Simulation summary

1. CoBaS2O8 [C2/m], neutral He_i, 36-atom cell: vdW-DF2 net magnetic moment of the simulation cell (spin only) 9 μB, largest on-site spin moment 2.639 μB
2. (11-20) Zr2HfN surface [R-3m], 4.8 Å film: PBEsol vacuum work function 3.30 eV
3. Au3GaSn [P21/m]: r2SCAN cell parameter a 5.517 Å, cell parameter along the b axis 4.180 Å, cell length c 8.814 Å, density 12.78 g/cm³, mean nearest-neighbour (NN) spacing 2.668 Å, lattice parameter β (conventional cell) 94.72 deg
4. K2CdGeO4 [I-4], Pb substituting for Ge, 1 in 4: HSE06 theoretical largest gap near EF 3.238 eV, theoretical energy gap between occupied and unoccupied states 3.238 eV
5. CuAgSbS4 [Imma], neutral Sb_Cu, 28-atom cell, from the pure elements: r2SCAN formation energy 0.43 eV
6. CsTe2O6 [Fd-3m], neutral V_O, 36-atom cell, from the pure elements: mBEEF (remark: doubtful: it includes the strain energy of another functional's geometry) formation energy 1.44 eV
7. CuSr2P2O8 [C2/m], neutral V_O (site 1 of 3), 26-atom cell, from the pure elements: r2SCAN (remark: not the ground state) formation energy 4.84 eV
8. (11-20) AlBNP surface [P3m1], 9.5 Å film: TPSS electron affinity χ 3.35 eV
9. kotulskite (palladium monotelluride), (10-10) face, 3.6 Å film: LDA vacuum work function 4.85 eV
10. In8Al15GeAs20Sb4 [P3m1]: r²SCAN+D3(BJ)-ATM (remark: doubtful: the moment doesn't fit the electron count, so bands are partly filled on this k-mesh) largest on-site spin moment 0.098 μB
11. (110) Mn5MoV4 surface [P4/mmm], 8.1 Å film: HSE06 density of electronic states g(E) within roughly 0.2 eV on either side of the Fermi level 0.474 states/eV per atom
12. Ir6Zr2B [P4/mmm], Sc_Zr, 1 in 8: r²SCAN-L density of electronic states g(E) within roughly 0.4 eV on either side of the Fermi level 0.404 states/eV per atom